DFT results

* Ta4TiV3Fe4 in P2/m: vdW-DF2 heat of formation -0.1 eV atom⁻¹
* La2NBi in P4/nmm: HSE06 (remark: doubtful: it includes the strain energy of another functional's geometry) heat of formation -1.4 eV atom⁻¹
* Ti2ZrRuN4 in P-6m2: LAK (remark: doubtful: it includes the strain energy of another functional's geometry) heat of formation -0.9 eV atom⁻¹
* monoclinic Y3Li2SrS6 in C2/m: r²SCAN+SOC heat of formation -2.2 eV atom⁻¹